## amorphous SiO2 with 4.1 OH per nm², reaction O-H* + MoCl5 → O-MoCl4* + HCl at a full inhibitor layer of butanoic acid (bound by nPrCOOH + OH* → C4H7O2* + H2O; 3.4 per nm²), less one molecule per cell,, 1.45 nm² cell, gas at 10 Pa
transition-state theory on rev-vdW-DF2//r2SCAN+rVV10 results
remark: not checked against measurements; an unconfirmed saddle; one patch of a glass that a learned potential made; the separated products may be too high; the slab has a lower form; with estimated vibrations
log10 of the net rate per site in s⁻¹ at 250 °C, for this reaction in the absence of competing ones: -0.2
log10 of the net rate per site in s⁻¹ at 400 °C, for this reaction in the absence of competing ones: -0.3
log10 of the net rate per site in s⁻¹ at 550 °C, for this reaction in the absence of competing ones: -0.4

## bare (0001) face of ruthenium, reaction [C4H7O]* + Ru(dmbd)(CO)3 → [C4H7O]Ru(dmbd)(CO)2* + CO (Ru(dmbd)(CO)3 = tricarbonyl(2,3-dimethylbutadiene)ruthenium) at a full inhibitor layer of butanal (bound by butanal → C4H7O* + ½ H2; 3.8 per nm²), 1.57 nm² surface unit cell, gas-phase pressure of 10 Pa
transition-state theory on rev-vdW-DF2//r2SCAN+rVV10 results
remark: not checked against measurements; a spectator ligand has slipped on or left its metal; from a constrained structure, not a true saddle; the constraint may raise the top; the products lie above the transition state; with estimated vibrations
log10 of the net rate per site in s⁻¹ at 150 °C, for this reaction in the absence of competing ones: -29.5
log10 of the net rate per site in s⁻¹ at 250 °C, for this reaction in the absence of competing ones: -24.0
log10 of the net rate per site in s⁻¹ at 350 °C, for this reaction in the absence of competing ones: -20.3

## a-Si3N4 with an areal density of 4.3 per nm² for NH2 and 4.3 per nm² for NH, reaction Mo(CO)6 → Mo(CO)5* + CO at a full inhibitor layer of benzenethiol (bound by PhSH + NH2* → C6H5S* + NH3; 3.4 per nm²), less one molecule per cell,, 1.16 nm² surface unit cell, gas-phase pressure of 10 Pa
transition-state theory on r2SCAN+rVV10 results
remark: not checked against measurements; an unconfirmed saddle; its edge-sharing tetrahedra may be unusually reactive; one patch of a glass that a learned potential made; the slab has a lower form; with estimated vibrations
log10 of the net rate per site in s⁻¹ at 150 °C, for this reaction in the absence of competing ones: -12.0
log10 of the net rate per site in s⁻¹ at 250 °C, for this reaction in the absence of competing ones: -9.8
log10 of the net rate per site in s⁻¹ at 350 °C, for this reaction in the absence of competing ones: -8.3

## a-Al2O3 (7.2 OH/nm²), reaction O-H* + HfCp(OMe)3 → O-Hf(OMe)3* + CpH (HfCp(OMe)3 = (cyclopentadienyl)trimethoxohafnium), 1.11 nm² surface unit cell, gas-phase pressure of 10 Pa
transition-state theory on r2SCAN+rVV10 results
remark: this method missed its lab check on sticking probabilities; a higher saddle may lie on the way; a lower path may exist; crowded by its periodic images; one patch of a glass that a learned potential made; other bonds change too; the slab has a lower form; with estimated vibrations
log10 of the net rate per site in s⁻¹ at 150 °C, for this reaction in the absence of competing ones: 0.8
log10 of the net rate per site in s⁻¹ at 250 °C, for this reaction in the absence of competing ones: 2.6
log10 of the net rate per site in s⁻¹ at 350 °C, for this reaction in the absence of competing ones: 1.5
log10 of the net rate per site in s⁻¹ at 450 °C, for this reaction in the absence of competing ones: 0.5